Simulation summary

* C17H17FO2 (P-1): r²SCAN+rVV10 energy of formation -0.19 eV/atom